- TiSn2Se6 (space group R-3), neutral Sn vacancy, 36-atom cell, from the pure elements: PET-OMat-S (machine-learned potential) (remark: doubtful: it includes the strain energy of another functional's geometry) formation energy E_f 3.03 eV
- tetragonal CdS (space group I-4m2, No. 119), manganese atom occupying a cadmium lattice site, under +2% of biaxial strain in the (001) plane, 12.5% Mn: optB88-vdW calculated widest gap in the density of states around EF 0.624 eV, calculated HOMO-LUMO energy gap ΔEHL 0.624 eV; vs measured: undoped CdS (hexagonal (greenockite)): band gap = 2.42 eV (direct)